baddeleyite (zirconium(IV) oxide), hydrogen interstitial next to an yttrium-on-zirconium substitution, charge -1, spin 1/2, about C1 symmetry, nucleus: Zr with 7 O at 2.05 to 2.29 Å, 5.7 Å from the atom with the most spin by DFT-HSE06 (remark: hardly checked against measurements for such a metal; this charge is never the stable one; the orbital term is left out, and may be large; the isotropic part lacks core polarization) -> b(⁹¹Zr) (axial hf coupling, A∥ = a + 2b) 0.39 MHz